Computed values

| crystal | system | functional | remark | E_th (thermochemical, 0 K) [eV] |
|---|---|---|---|---|
| gas-phase dissociative ionization e⁻ + Mg(OH)(hfac) → Mg(OH)⁺ + hfac + 2 e⁻ | hfac: hexafluoroacetylacetonato | B2GP-PLYP-D3(BJ)//ωB97X-D3(BJ) | not checked against measurements | 12.99 |
| gas-phase dissociative electron attachment e⁻ + V(SMe)4 → V(SMe)3 + SMe⁻ | - | ωB97M-V//ωB97X-D3(BJ) | not checked against measurements; far from the other functionals | 0.53 |